Simulation summary

According to r²SCAN, an In atom (bonded to 5 O; 2.75 Å from the defect) at an O vacancy holding two H (charge 0; as two H on metals; the missing O was bonded to 2 In and 2 Zn; nearest metals In at 1.9 Å, In at 2.2 Å, Zn at 2.3 Å, Zn at 2.3 Å and Ga at 3.4 Å) in low-density amorphous InGaZnO4 (5.24 g/cm³) (remark: such values missed their lab check, which had only other elements; a learned potential made the glass) has a quadrupole coupling C_Q of ¹¹⁵In of 259 MHz and a field-gradient asymmetry η of 0.27.